Calculated properties

compound  symmetry  case  method  result  expt.
rock-salt ScC  Fm-3m  -  DFT (PBE)  cell length a 4.682 Å; density 3.686 g/cc; average distance from each atom to its closest neighbor 2.341 Å; average distance from C to its 6 nearest neighbors 2.341 Å  density 3.59 g/cm³
(100)-oriented WMo5 surface  P2/m  5.4 Å thick film  EAM (force field)  surface energy 2.82 J m⁻²  -